{"compound": "corundum-type gallium(III) oxide", "system": "copper-for-gallium substitution (Cu_{Ga}), each chemical potential set to the energy per atom of the pure element", "method": "DFT-HSE06", "remark": "not checked against measurements", "defect formation energy E^f for a mid-gap Fermi level [eV]": 4.10, "equilibrium charge state for a mid-gap Fermi level [e]": -1, "defect formation energy of the +2 charge state for EF at the valence band edge [eV]": 3.57, "defect formation energy of the +1 charge state for EF at the valence band edge [eV]": 3.86, "defect formation energy of the 0 charge state for EF at the valence band edge [eV]": 4.27, "defect formation energy of the -1 charge state for EF at the valence band edge [eV]": 6.42}